Computed values

Lu-substituted ZnO (P63mc, Zn-site dopant fraction 2.78%, dopant concentration 1.2×10²¹ cm⁻³) (neutral dopants arranged periodically, fixed undoped r2SCAN cell, without spin-orbit interaction) was studied in r2SCAN (remark: not checked against measurements), where its εF − εc for the undoped host with a jellium background at matched electron concentration equals 1.222 eV. InP:Si (F-43m, [Si] = 1.2×10²¹ cm⁻³, 6.25% of the In sublattice) (periodically arranged neutral impurities, cell dimensions from r2SCAN+rVV10 for the undoped crystal, no spin-orbit interaction) was studied in r2SCAN (remark: not checked against measurements), where its electron Fermi energy (EF − Ec) from the unperturbed host band structure at the same carrier concentration equals 1.031 eV and its rigid-band DOS at EF of the host at the same n-type carrier concentration equals 7.6e+21 per eV per cm³. Within TASK on r2SCAN geometries, InP:Te (F-43m, N_Te = 6.1×10²⁰ cm⁻³, 3.12% of P sites) (periodically arranged neutral impurities, cell dimensions from r2SCAN+rVV10 for the undoped crystal, no spin-orbit interaction) (remark: not checked against measurements; the sampled k-points may miss some valleys) is found to have a Fermi energy measured from the bottom of the conduction band of 0.735 eV. Within r2SCAN, InAs:Te (F-43m, N_Te = 5.6×10²⁰ cm⁻³, 3.12% of As sites) (periodically arranged neutral impurities, cell dimensions from r2SCAN+rVV10 for the undoped crystal, no spin-orbit interaction) (remark: not checked against measurements; the sampled k-points may miss some valleys) is found to have a Fermi energy measured from the bottom of the conduction band of 1.293 eV. SiGe:Bi (F-43m, N_Bi = 2.2×10²⁰ cm⁻³, 0.926% of Ge sites) (periodically doped ordered alloy, neutral impurities, r2SCAN cell parameters from before doping, excluding SOC) was studied in r2SCAN (remark: not checked against measurements), where its electron Fermi energy (EF − Ec) from the unperturbed host band structure at the same carrier concentration equals 0.105 eV and its rigid-band DOS at EF of the host at the same n-type carrier concentration equals 3.1e+21 per eV per cm³. Si:Sb (Fd-3m, [Sb] = 9.2×10²⁰ cm⁻³, 1.85% of Si sites) (neutral dopants arranged periodically, fixed undoped r2SCAN cell, without spin-orbit interaction) was studied in TASK on r2SCAN geometries (remark: not checked against measurements), where its εF − εc for the undoped host with a jellium background at matched electron concentration equals 0.270 eV. Within TASK on r2SCAN geometries, SiGe:Sb (F-43m, N_Sb = 8.7×10²⁰ cm⁻³, 3.7% of Si sites) (periodically doped ordered alloy, neutral impurities, r2SCAN cell parameters from before doping, excluding SOC) (remark: not checked against measurements) is found to have an electron Fermi energy (EF − Ec) from the unperturbed host band structure at the same carrier concentration of 0.265 eV and a rigid-band DOS at EF of the host at the same n-type carrier concentration of 5e+21 per eV per cm³. Within r2SCAN, In-site-doped InGaZnO4 (R3m, Ta/(Ta + In) = 6.25 at.%, N_Ta = 7.7×10²⁰ cm⁻³) (non-SOC calculation, crystal with distinct Ga and Zn layers, ordered array of charge-neutral dopants, undoped lattice constants from r2SCAN) (remark: not checked against measurements) is found to have an εF − εc for the undoped host with a jellium background at matched electron concentration of 1.423 eV. Within TASK on r2SCAN geometries, SnO2 (P42/mnm) with Nb on 6.25% of the Sn sites (1.7×10²¹ cm⁻³) (periodic array of neutral dopants, at the undoped r2SCAN lattice, no spin-orbit coupling) (remark: not checked against measurements; dopant states pin the Fermi level, so the carrier count is an estimate) is found to have a Fermi energy measured from the bottom of the conduction band of 0.273 eV. Within LAK on r2SCAN geometries, 4H-SiC (P63mc) doped with phosphorus to 1.3×10²¹ cm⁻³ (2.78% of the silicon sites) (neutral dopants periodically arranged on quasi-cubic sites (4 C neighbors, symmetry 3m), undoped lattice constants from r2SCAN, SOC omitted) (remark: not checked against measurements; another form is close in energy, and other methods may prefer it) is found to have an electron Fermi energy (EF − Ec) from the unperturbed host band structure at the same carrier concentration of 0.370 eV and a rigid-band DOS at EF of the host at the same n-type carrier concentration of 7.9e+21 per eV per cm³. Within r2SCAN, F-43m 3C-SiC with Sb impurities filling 3.7% of the C sites (N_Sb = 1.8×10²¹ cm⁻³) (neutral dopants arranged periodically, fixed undoped r2SCAN cell, without spin-orbit interaction) (remark: not checked against measurements) is found to have an electron Fermi energy (EF − Ec) from the unperturbed host band structure at the same carrier concentration of 0.711 eV and a rigid-band DOS at EF of the host at the same n-type carrier concentration of 4.3e+21 per eV per cm³. Within TASK on r2SCAN geometries, Ge:Sb (Fd-3m, [Sb] = 6.8×10²⁰ cm⁻³, 1.56% of Ge sites) (neutral dopants arranged periodically, fixed undoped r2SCAN cell, without spin-orbit interaction, Ec evaluated at L) (remark: not checked against measurements) is found to have an electron Fermi energy (EF − Ec) from the unperturbed host band structure at the same carrier concentration of 0.418 eV and a rigid-band DOS at EF of the host at the same n-type carrier concentration of 3e+21 per eV per cm³. Bi-doped Ge (Fd-3m, 3.12 at.% substitutional Bi, 1.4×10²¹ cm⁻³) (neutral dopants arranged periodically, fixed undoped r2SCAN cell, without spin-orbit interaction, Ec evaluated at L) was studied in HSE06 on r2SCAN geometries (remark: not checked against measurements; the Fermi level is uncertain; the sampled k-points may miss some valleys), where its Fermi energy measured from the bottom of the conduction band equals 0.479 eV.